Simulation summary

Task: estimate the r2SCAN meta-GGA result for the (001) surface of Li2Pd2Be (space group I4/mmm).
Answer: E_ads(H) from r2SCAN -0.54 eV, ΔE_ads(CO) at the r²SCAN level -0.65 eV and r2SCAN adsorption energy of H relative to that of CO 0.11 eV

Task: estimate the HSE06 hybrid DFT result for RbInGa2F8 (space group Pmmn).
Answer: computed E_gap 4.31 eV

Q: What does HSE06 hybrid DFT give for PoO(TeO3) (space group C2/c)?
A: The electron complexity factor (HSE06) is 3.7, the me* (HSE06, lightest direction) is 0.33 m0, the me* (HSE06, heaviest direction) is 1.75 m0, the min[E_CB2(k) − E_CB1(k)] for k near the CBM (HSE06) is 0.28 eV, the assured n-type complexity factor calculated with the HSE06 hybrid functional is 2.4 and the assured DOS mass md* for electrons from HSE06 is 1.08 m0.

Q: What does r2SCAN meta-GGA give for K2TlIn9Ga6O24 (space group C2/m)?
A: The E_f is -1.88 eV/atom.

Q: What does r2SCAN meta-GGA give for a (10-13) slab of ZrPd3 (space group P63/mmc)?
A: The workfunction is 4.31 eV.

Q: What does r2SCAN+rVV10 give for ordered Ga0.5Al0.5Te (space group R3m)?
A: The computed smallest direct gap is 1.56 eV.

Task: estimate the r2SCAN meta-GGA result for Pt6Al3Ge2Si (space group P21).
Answer: density 12.49 g/cm³, energy relative to the most stable decomposition products 30 meV/atom, cohesion energy 5.58 eV/atom and N(EF) 0.23 per eV per atom

Q: What does G0W0 with spin-orbit coupling give for MgZn2In4Al3SnSbN12 (space group P1)?
A: The computed E_gap is 2.19 eV.

Q: What does r2SCAN+rVV10 give for BiIn2O2F5 (space group Pnma)?
A: The bulk modulus K is 87 GPa.

Task: estimate the r2SCAN+rVV10 result for Bi2TeS2 (space group R3m).
Answer: cell volume per atom 28.8 A^3/atom

Q: What does r2SCAN meta-GGA give for Fe4SiSb2 (space group I4/mcm)?
A: The modulus of rigidity (G) is 49 GPa and the Young's modulus E is 125 GPa.

Q: What does r2SCAN+rVV10 give for BaCdSiTe4 (space group I222)?
A: The cell volume per atom is 35.5 A^3/atom.